First-principles data

crystal	symmetry	system	functional	result
KBa2O	No. 67	-	r2SCAN meta-GGA	r2SCAN resistivity of a square wire of width 8 nm at 300 K, including any spin-orbit correction 44.9 uOhm cm; r2SCAN Drude scattering time τ of electrons at 300 K, including any SOC correction 32.6 fs; phonon-limited resistivity at 77 K from the Ziman formula (r2SCAN, including any spin-orbit correction) 5.11 uOhm cm; r2SCAN plasma energy including any spin-orbit correction 2.48 eV; relative increase in electron-phonon resistivity with temperature at 300 K in r²SCAN (spin-orbit correction included, if any) 0.351 % per K; ratio of the resistivity along the least conductive direction to that along the most conductive 1.51
Sr3Zn3In2	Cmcm	-	r2SCAN meta-GGA	r2SCAN resistivity of a square wire of width 8 nm at 300 K, including any spin-orbit correction 54.1 uOhm cm; r2SCAN Drude scattering time τ of electrons at 300 K, including any SOC correction 9.2 fs; phonon-limited resistivity at 77 K from the Ziman formula (r2SCAN, including any spin-orbit correction) 12.71 uOhm cm; r2SCAN plasma energy including any spin-orbit correction 2.99 eV; relative increase in electron-phonon resistivity with temperature at 300 K in r²SCAN (spin-orbit correction included, if any) 0.343 % per K; resistivity anisotropy ρ_max/ρ_min (r2SCAN, with any spin-orbit correction) 3.07
Sc10Al4O3	No. 139	-	r2SCAN meta-GGA	r2SCAN resistivity of a square wire of width 8 nm at 300 K, including any spin-orbit correction 86.6 uOhm cm; r2SCAN Drude scattering time τ of electrons at 300 K, including any SOC correction 14.2 fs; phonon-limited resistivity at 77 K from the Ziman formula (r2SCAN, including any spin-orbit correction) 8.11 uOhm cm; r2SCAN plasma energy including any spin-orbit correction 2.06 eV; temperature coefficient of resistivity (TCR) due to electron-phonon scattering at 300 K 0.397 % per K; resistivity anisotropy ρ_max/ρ_min (r2SCAN, with any spin-orbit correction) 3.38
Ba5YO6	C2/m	-	r2SCAN meta-GGA	r2SCAN resistivity of a square wire of width 8 nm at 300 K, including any spin-orbit correction 91.1 uOhm cm; Drude relaxation time at 300 K 13.0 fs; phonon-limited resistivity at 77 K from the Ziman formula (r2SCAN, including any spin-orbit correction) 7.97 uOhm cm; r2SCAN plasma frequency 2.55 eV; relative increase in electron-phonon resistivity with temperature at 300 K in r²SCAN (spin-orbit correction included, if any) 0.382 % per K; resistivity anisotropy ρ_max/ρ_min (r2SCAN, with any spin-orbit correction) 2.14
Sc5S6	C2/m	-	r2SCAN meta-GGA	r2SCAN resistivity of a square wire of width 8 nm at 300 K, including any spin-orbit correction 42.0 uOhm cm; r2SCAN Drude scattering time τ of electrons at 300 K, including any SOC correction 9.5 fs; ρ_ph(77 K) from Ziman's resistivity formula 3.02 uOhm cm; r2SCAN plasma energy including any spin-orbit correction 4.23 eV; relative increase in electron-phonon resistivity with temperature at 300 K in r²SCAN (spin-orbit correction included, if any) 0.388 % per K; resistivity anisotropy ρ_max/ρ_min (r2SCAN, with any spin-orbit correction) 1.47
SrNb7O9	No. 123	-	r2SCAN meta-GGA	r2SCAN resistivity of a square wire of width 8 nm at 300 K, including any spin-orbit correction 52.1 uOhm cm; r2SCAN Drude scattering time τ of electrons at 300 K, including any SOC correction 13.1 fs; phonon-limited resistivity at 77 K from the Ziman formula (r2SCAN, including any spin-orbit correction) 4.20 uOhm cm; r2SCAN plasma frequency 2.99 eV; relative increase in electron-phonon resistivity with temperature at 300 K in r²SCAN (spin-orbit correction included, if any) 0.407 % per K; resistivity anisotropy ρ_max/ρ_min (r2SCAN, with any spin-orbit correction) 3.58
Ti4C3N	No. 166	-	r2SCAN meta-GGA	r2SCAN resistivity of a square wire of width 8 nm at 300 K, including any spin-orbit correction 30.3 uOhm cm; r2SCAN Drude scattering time τ of electrons at 300 K, including any SOC correction 18.1 fs; phonon-limited resistivity at 77 K from the Ziman formula (r2SCAN, including any spin-orbit correction) 0.58 uOhm cm; r2SCAN plasma energy including any spin-orbit correction 4.42 eV; temperature coefficient of resistivity (TCR) due to electron-phonon scattering at 300 K 0.522 % per K; resistivity anisotropy ρ_max/ρ_min (r2SCAN, with any spin-orbit correction) 1.67
La2Cu5Ge3	No. 99	spin-orbit: if heavy	r2SCAN meta-GGA	r2SCAN resistivity of a square wire of width 8 nm at 300 K, including any spin-orbit correction 41.7 uOhm cm
B2 CaCd	No. 221	spin-orbit: if heavy	r2SCAN meta-GGA	r2SCAN resistivity of a square wire of width 8 nm at 300 K, including any spin-orbit correction 17.5 uOhm cm
L12 MgAg3	Pm-3m	-	r2SCAN meta-GGA	r2SCAN resistivity of a square wire of width 8 nm at 300 K, including any spin-orbit correction 12.6 uOhm cm; r2SCAN Drude scattering time τ of electrons at 300 K, including any SOC correction 20.2 fs; phonon-limited resistivity at 77 K from the Ziman formula (r2SCAN, including any spin-orbit correction) 0.58 uOhm cm; r2SCAN plasma energy including any spin-orbit correction 8.97 eV; relative increase in electron-phonon resistivity with temperature at 300 K in r²SCAN (spin-orbit correction included, if any) 0.351 % per K; ratio of the resistivity along the least conductive direction to that along the most conductive 1.00
Sr2Pd2Cd	No. 71	spin-orbit: if heavy	r2SCAN meta-GGA	r2SCAN resistivity of a square wire of width 8 nm at 300 K, including any spin-orbit correction 18.1 uOhm cm
Ti4N5	No. 12	spin-orbit: if heavy	r2SCAN meta-GGA	r2SCAN resistivity of a square wire of width 8 nm at 300 K, including any spin-orbit correction 61.1 uOhm cm